Computed values

At the ωB97M-V/C-PCM//B3LYP-D4 level, Ti-O bond breaking by HF2⁻(aq) in TiO2 modeled as a Ti(OH)3-OTi(OH)3 cluster (4 additional explicit H₂O, etchant at 1 mol L⁻¹, path starting with binding of the new group at the metal center) (remark: this method missed its lab check; the metal has fewer neighbors than in many solids, so may react far more easily than its film; the metal may hold too few waters; ωB97M-V's barriers on metals are below measured ones; forms with a further bridge, which can be much lower, were left out) shows a largest free energy barrier at 25 °C measured from the reactants or any preceding minimum of 41.4 kJ/mol and a log10(k_Eyring/s⁻¹) per bond at 25 °C with 1 mol/L etchant of 5.5.

At the harmonic transition-state theory on optB88-vdW//rev-vdW-DF2 level, NH3(a) → NH2(a) + H(a) on the Ir(111) surface with a preadsorbed oxygen density of 9.7 atoms/nm² (1.03 nm² of surface per periodic cell) (remark: the same calculation in rev-vdW-DF2 missed its lab check on clean surfaces' barriers; the barrier may be too high, as the path starts above the reactants' lowest state; the layer rearranges into a higher form than its reference, and a lower one may exist; the search may have missed a lower arrangement of the layer) shows a log10(reaction probability per collision from the gas) at 300 °C, site blocking by the layer ignored of -9.4.

At the RPBE on r2SCAN geometries level, amorphous Ta39Al14N47 with one added Pt atom (optimized from starting points in the largest free-volume pockets, avg. over sites) (remark: the same calculation in r2SCAN missed its lab check; a learned potential made the glass; an estimate, as the glass settled further at some sites; other atoms move most in some hops; single hops understate the barrier to diffusion) shows a saddle-point energy of the lowest-barrier hop relative to bulk Pt of 1.95 eV.

According to PW6B95-D3(BJ)//ωB97X-D3(BJ), the gas-phase ligand exchange SiH2(CH3)(N(CH3)2) + BH3 → SiH3N(CH3)2 + BH2CH3 (remark: not checked against measurements) has an enthalpy barrier at 298 K with respect to the free reactants on the singlet potential energy surface of 15.1 kJ/mol.

According to ωB97M-V//r2SCAN+rVV10, Mo(CO)6 on unpassivated GaN(10-10) (molecular adsorbate, areal density 1.01 nm⁻²) (remark: not checked against measurements) has an E_ads (negative for stable adsorption) of -2.15 eV.

At the r2SCAN+rVV10 on r2SCAN geometries level, amorphous Ta2O5 with one added Rh atom (EF − E_VBM = Eg/2) (remark: not checked against measurements; a learned potential made the glass) shows a stable charge state q of 2 e.

At the r2SCAN on r2SCAN+rVV10 geometries level, one N2 molecule in Nb2O5 (amorphous) (remark: not checked against measurements; a learned potential made the glass; in some cells the energy may include a settling of the glass) shows an incorporation energy at the lowest-energy site (relative to the isolated gas species, negative if bound, median of 5 supercells) of 0.05 eV.

According to DFT-r2SCAN, an O atom (bonded to 3 Ga; 1.65 Å from the defect) at an O vacancy (charge +2; the missing O was bonded to 2 Ga and 1 Zn; nearest metals Ga at 1.6 Å, Ga at 2.4 Å, Zn at 2.7 Å, Ga at 3.0 Å and Ga at 3.5 Å) in amorphous 1:4:1 indium-gallium-zinc oxide (remark: such values missed their lab check; a learned potential made the glass; includes a lasting rearrangement of the glass) has a NQCC C_Q for ¹⁷O of 6.37 MHz and an asymmetry parameter of the nuclear quadrupole interaction of 0.49.

According to ωB97X-D3(BJ), the reactant complex of the gas-phase abstraction SnCl2 + CH3 → SnCl + CH3Cl (doublet) has an entropy relative to the separated reactants at 298 K and 1 bar of -135.2 J/(mol K), a Sn–C distance for the extra bond between the two reactants of 2.14 Å, a MBO of the extra Sn–C bond between the two reactants of 1.03, a Hirshfeld charge of the first reactant fragment of 0.02 e and a total spin population on the atoms of the first reactant of 0.81.

According to HISS, Si3≡C• adatom over a second-layer C near the polar-face SiO2/4H-SiC interface (0.5 Å into the amorphous SiO2 from interface 1, the Si face, (0001), of 4H-SiC against SiO2, total charge 0, reaction: among the atoms of C• + H2O, a step that breaks Si-C and O-H and forms C-H) (remark: one path at one site in one model; a more direct path may be much lower; the start is hardly a minimum; not checked against measurements) has a barrier for the forward reaction of 0.01 eV.

According to HSE06 on r2SCAN geometries, 4H-SiC (space group P6₃mc) in which V replaces 2.78% of the C atoms (1.3×10²¹ cm⁻³) (ordered neutral dopants, h site next to 4 Si, undoped-host r2SCAN lattice, site symmetry Cs, no SOC) (remark: not checked against measurements; another form is close in energy, and other methods may prefer it) has a theoretical mean position of the second-lowest minority-spin-channel impurity band within the gap with respect to the valence-band top of 1.00 eV, a theoretical band bottom of the second-lowest minority spin impurity band in the band gap above the valence band maximum of 0.79 eV, a theoretical E_top − E_VBM of the second-lowest minority-spin impurity band in the gap of 1.25 eV, a fractional occupancy of the second-lowest impurity band in the band gap, minority spin of 100 %, a localization on V of the next-to-lowest minority-spin impurity band in the gap of 45 % and a proportion of the second-lowest in-gap impurity band localised on the neighbours of V (minority spin) of 22 %.

According to HSE06 + transition-state theory with r2SCAN prefactors, H_O (one H on an O site) in amorphous Ga-Sn-Zn oxide with Ga:Sn:Zn = 1:2:4 (average over sites) (remark: a learned potential made the glass; not checked against measurements) has a log10 k_hop(100 °C) in s⁻¹, minimum-Ea transfer of H from a metal cation to a lattice oxygen giving OH, charge state +1 of -4.5, a log10 k_hop(250 °C) in s⁻¹, minimum-Ea transfer of H from a metal cation to a lattice oxygen giving OH, charge state +1 of 0.6 and a log10 k_hop(400 °C) in s⁻¹, minimum-Ea transfer of H from a metal cation to a lattice oxygen giving OH, charge state +1 of 3.5.